DFT results

Crystal	Symmetry	Case	Functional	Result
TiCu3	Pmmn	(102) facet	r2SCAN	work function 4.33 eV
KPrTe4	P4/nbm	-	r2SCAN	ion-clamped dielectric constant (r²SCAN) 8.53